DFT results

| compound | symmetry | case | theory | remark | IP [eV] |
|---|---|---|---|---|---|
| Ba2CN2I2 | C2/m | (010) surface, 11.9 Å film | r²SCAN | doubtful: the cells may differ in a second way, such as a distortion that only some of them made, so their differences needn't come from the stated change | 4.98 |
| TiSn$_4$Se$_{10}$ | C2/m | free-standing 2D crystal, 2 monolayers | HSE06+D3 | - | 6.30 |
| ordered Cd$_{0.5}$Hg$_{0.5}$S(11-20) | P3m1 | 8.3 Å thick film | GGA-PBEsol | - | 5.83 |
| Cu$_2$GeS$_3$ (copper germanium sulfide) | Imm2 | (010) slab, 5.5 Å thick film | HSE | - | 5.54 |
| SnGe$_2$(100) | C2/m | H-terminated 18.9 Å slab | r²SCAN | - | 4.35 |
| ordered Si$_{0.5}$Ge$_{0.5}$(010) | P2$_1$/m | H-terminated 5.9 Å slab | GGA-PBEsol | - | 4.67 |
| ordered Mg$_{0.4}$Cd$_{0.6}$Se$_{0.4}$Te$_{0.6}$(100) | I-4m2 | 8.9 Å thick film | r²SCAN | - | 5.87 |
| ordered In$_{0.5}$Ga$_{0.5}$P$_{0.75}$As$_{0.25}$(11-20) | P3m1 | 6.0 Å thick film | r²SCAN | - | 5.64 |
| CaMgP(100) | I4/mmm | 4.1 Å thick film | GGA-PBEsol | - | 3.09 |
| Y2CF2 | - | (11-20) film, about 7 Å thick (on the ordered crystal's own axes), with Bi for the outermost Y | HSE | - | 4.02 |
| CoSI | C2/m | sheet, 2 layers | SCAN+rVV10 | - | 5.35 |
| Mg$_2$Nb$_2$O$_7$(110) | C2/m | 10.4 Å thick film | r²SCAN+SOC | - | 7.46 |
| InRhO$_3$(100) | Pnma | 5.4 Å thick film | HSE | - | 6.06 |
| ZrMo$_2$Se$_4$Te$_2$ | Cm | free-standing 2D crystal, layer number N = 1 | HSE06+D3(BJ) | doubtful | 5.25 |
| Mg$_2$ZnSSe$_2$(100) | Cmc2$_1$ | 18.5 Å thick film | TM | - | 6.07 |
| ScInZnSe$_3$(110) | Cmcm | 3.7 Å thick film | HSE | - | 5.41 |
| Pb$_2$SnS$_3$ | - | (100) thin film, t$_{film}$ ≈ 8 Å, surface ∥ parent {110}_cubic, outermost Pb → Cd | vdW-DF-cx | - | 5.04 |
| hexagonal cesium vanadium trichloride(11-20) | - | 7.2 Å thick film | HSEsol | not the ground state | 4.64 |
| BaMo$_2$F$_8$(010) | Immm | 12.5 Å thick film | GGA-PBEsol | not the ground state | 4.79 |
| ordered Mg$_{0.2}$Zn$_{0.8}$O(010) | Immm | 4.3 Å thick film | r²SCAN+D3(BJ) | - | 5.13 |
| K2TiBr4I2 | C2/m | (001) surface, 12.5 Å film | GGA-PBEsol | - | 5.96 |
| TeSe2 | - | sheet | DFT-LDA | - | 5.87 |
| MgPSe$_3$ | - | S$_\text{Se}$ defect in a sheet, 1 of 24 replaced | GGA-PBEsol | - | 5.93 |
| SnPt$_3$S$_8$ | - | free-standing 2D crystal | vdW-DF-cx | - | 6.23 |
| PtSnS(100) | Pca2$_1$ | 15.3 Å thick film | HSE12 | - | 5.07 |
| ordered In$_{0.6}$Ga$_{0.4}$P(100) | I-4m2 | 4.0 Å thick film | HSE | - | 5.76 |
| ScSeS(100) | P-1 | 11.2 Å thick film | HSE12 | - | 5.21 |
| BeZnS$_2$(11-20) | Cm | 7.2 Å thick film | HSEsol | - | 6.99 |
| Li$_2$ZnGeO$_4$ (lithium zinc germanate) | Pmn2$_1$ | (010) slab, 11.0 Å thick film | r²SCAN+rVV10 | - | 6.35 |
| K2SnBr4 | C2/m | (100) surface, 6.2 Å film | HSEsol | - | 5.58 |
| ZrMoO4 | Cmmm | (100) surface, 6.7 Å film | HSE | - | 5.51 |
| ScSbO4 | P21/c | (001) surface, 5.3 Å film | DFT-LDA | - | 7.00 |